DFT results

Within r²SCAN, GdSeO3Cl (010) in #62 (7.0 Å thick film) is found to have a magnetic moment per atom of 1.17 μB/atom.
Se substituting for W in wolframite-type MgWO4 in P2/c (1 in 8) was studied in HSE, where its substitutional energy equals 7.34 eV.
Within r²SCAN, the (100) surface of ScIn2AlN4 in I-4 (4.8 Å film) is found to have a mean NN distance of 1.936 Å, a slab thickness between the outermost nuclei of 2.836 Å and a smallest interatomic separation of 1.815 Å.
Within r²SCAN, a neutral B interstitial in Ba2Pd3AgSb4 in P-4m2 (30-atom cell, from the pure elements) is found to have a formation energy E_f of 1.68 eV.
Within r²SCAN, TaSr2BaN3 in #38 is found to have a formation energy of -1.08 eV per atom.
CuCsF3 (100) in #127 (6.4 Å thick film) was studied in EV93 (remark: doubtful), where its WF equals 4.87 eV.
Within PET-OMAD-S (machine-learned potential), PdRh4Mg5 in #123 is found to have a C44 of 75.44 GPa, a Poisson's ratio νH in the Hill approximation of 0.284, a longitudinal sound velocity vl (polycrystalline) of 5.204 km s⁻¹, a shear sound speed (polycrystalline) of 2.860 km s⁻¹ and a Debye temperature (elastic) of 386.7 K.
Zn2CdPbSe4 (100) in #82 (15.3 Å thick film) was studied in GGA-PBEsol, where its computed minimum direct band gap equals 1.500 eV.
Bi_As in Ag3AsSe4 in #31 (1 out of 4) was studied in GGA-PBEsol, where its computed maximum bandgap in the neighbourhood of the Fermi energy equals 0.620 eV and its computed E_LUMO − E_HOMO equals 0.000 eV.
Within GGA-PBEsol, vanadium replacing tantalum in IrTaSi in #62 (1 out of 8) is found to have a D(E) averaged from about 0.4 eV below to about 0.4 eV above EF of 0.385 states/eV per atom.
LiAl3Cu12 in Im-3m was studied in vdW-DF3-opt1 (remark: doubtful: it includes the strain energy of another functional's geometry), where its enthalpy of mixing ΔH_mix from the Pm-3m end members LiCu3 and AlCu3 equals -10.81 meV/atom.
CdZn3Ca8Si4 in #221 was studied in PET-OMat-S (machine-learned potential), where its average volume per atom equals 24.3 Å³ per atom.
SnSiO3 in #63 was studied in rev-vdW-DF2 (remark: doubtful: the gap is so narrow that the bands may be inverted), where its conduction-band effective mass equals 0.23 mₑ.
Within HSE, PdTa5 in #123 is found to have a D(E) averaged from about 0.2 eV below to about 0.2 eV above EF of 0.747 states/eV per atom.
Within HSE, Ta substituting for Zr (site 2 of 3) in Zr2S3 in P-31c (1 in 16) is found to have a D(E) averaged from about 0.4 eV below to about 0.4 eV above EF of 0.338 states/eV per atom.
AlZn2BaGe in #107 was studied in MACE-MPA-0 (machine-learned potential), where its C44 equals 39.17 GPa, its Poisson's ratio νH in the Hill approximation equals 0.247, its longitudinal sound velocity vl (polycrystalline) equals 4.055 km s⁻¹, its shear sound speed (polycrystalline) equals 2.351 km s⁻¹ and its Debye temperature (elastic) equals 274.9 K.